Computed values

crystal & symmetry & method & computed energy band gap [eV] \\
\hline
orthorhombic Ta$_{3}$VCo$_{2}$ & Fmm2, no. 42 & HSEsol & 0.00 \\